Calculated properties

Formula  Symmetry  Case  Functional  Remark  Result
SnSiO4  Pmn21  (100) surface, 7.4 Å film  HSE06@PBE  -  calculated E$_g$ (direct) 2.239 eV
MnFe2Si  Fm-3m  (110) surface, 5.8 Å film  DFT (PBEsol)  doubtful: it includes the strain energy of another functional's geometry  surface energy per unit area 2.92 J/m^2
PbFI  -  gold dopant on a lead site in a sheet, under +1.5% of biaxial strain in its plane, 1 in 8  DFT (PBE)  doubtful  net spin magnetic moment per cell 0.110 Bohr magnetons; largest atomic spin magnetic moment 0.030 Bohr magnetons
In3PAs2  C2  -  SevenNet-l3i5+D3(BJ) (machine-learned potential)  -  lowest zone-centre optic mode frequency (negative when imaginary) 52.98 cm^-1
SnGeS$_3$  P2$_1$/c, No. 14  2D sheet, 2 layers  rev-vdW-DF2  -  energy of cleavage 0.37 J/m^2
rocksalt thorium nitride  Fm-3m, No. 225  -  r2SCAN meta-GGA  -  electronic DOS in a window of about ±0.4 eV centered on the Fermi energy 0.449 states/eV per atom
ordered Ge$_{0.5}$Si$_{0.5}$O$_2$(110) slab  C222$_1$, No. 20  10.0 Å film  vdW-DF-cx  -  E$_{vac}$ − E$_{CBM}$ 4.20 eV
CsNaH2O2  Pm  neutral Na interstitial, 48-atom cell  DFT (PBE)  -  greatest distance moved by any host atom 1.020 Å